Computed values

| compound | symmetry | case | method | remark | result |
|---|---|---|---|---|---|
| wurtzite GaN | P6₃mc | Sb substituting for Ga (Sb_Ga), net magnetization 1 μB (q = +1), 0 μB (q = 0) | HISS + one-dimensional multiphonon theory with HSE06 coupling | one vibration describes it poorly; near or past the s-wave limit, so it only shows fast capture; such values missed their lab check badly, and real capture can be far faster | direct multiphonon capture cross-section at 300 K (electron capture at charge +1) 5.9e-12 cm² |
| the gas-phase silylation MoHCp(CO)3 + SiH4 → Mo(SiH3)Cp(CO)3 + H2 | - | - | ωB97M-V//ωB97X-D3(BJ) | not checked against measurements | reaction enthalpy at 298 K -25.5 kJ/mol; Gibbs energy of reaction at 100 °C and 1 bar -13.3 kJ/mol; Gibbs energy of reaction at 200 °C and 1 bar -10.4 kJ/mol; Gibbs energy of reaction at 300 °C and 1 bar -7.9 kJ/mol; Gibbs energy of reaction at 400 °C and 1 bar -5.6 kJ/mol |
| Ti(OMe)4 adsorbed on Ir(111), with a quarter layer of O in fcc hollows (2×2) | - | molecularly adsorbed at 0.98 per nm² | r2SCAN+rVV10 | not checked against measurements; counts from the monomer, though the vapour can be largely dimers; a bond of the surface opens | adsorption energy (negative if bound) -2.73 eV |
| the gas-phase reaction AlHMe2 + H2O → AlHMe(OH) + CH4 | - | - | ωB97M(2)//PBE0-D3(BJ) | not checked against measurements; the reactants first form a complex; the barrier from the reactants' complex may be much higher | activation enthalpy at 298 K (one step, from separated reactants) -8.1 kJ/mol |
| clean NiSi(010) (Pnma setting, b the shortest axis) | - | surface Si atom (bonded to 4 Ni and Si, and to Si of the adsorbate; 0.1 Å above the adsorbate-free surface's top heavy atom) beside reacted SiMeCl3 (split into CH3Cl2Si (on Ni and Si) and Cl (on Si)), adsorbate coverage of 0.89 per nm² | r2SCAN on r2SCAN+rVV10 geometries | the thin slab distorts; the surface is metastable, as it has a lower form; other products may be lower | Bader charge of Si (ground state) 0.40 e; Bader charge of Si (with the core hole, counting its charge) -0.79 e |
| gas-phase dissociative electron attachment e⁻ + InBr3(SMe2) → InBr2(SMe2) + Br⁻ | - | - | PBE0-D3(BJ)//ωB97X-D3(BJ) | not checked against measurements | thermochemical threshold energy at 0 K 0.12 eV |
| H_i near the a-HfO₂/1L-MoS₂ interface | - | 0.3 Å into the monolayer MoS2 from interface 1, bonded to 1 O at charge +1, bonded to 1 Hf at charge -1 | HSE06+D3(BJ) | one site in one model; a metastable level; its depth differs with its charge; this method missed its lab check; includes rebonding | mass-weighted displacement ΔQ between the charge states (0/-1) 13.4 amu^½ Å |
| a free-standing (001) film of 3 cation layers cut from α-PbO2-type (Pbcn) TiO2 | - | indexed on a 4.5 × 5.5 × 4.9 Å cell, bare | r2SCAN on r2SCAN+rVV10 geometries | not checked against measurements; these methods wrongly put other TiO2 phases below rutile | energy relative to the bulk rutile (P42/mnm) phase 727.5 meV per cation; energy of the crystal that it was cut from relative to the bulk rutile (P42/mnm) phase -19.5 meV per cation |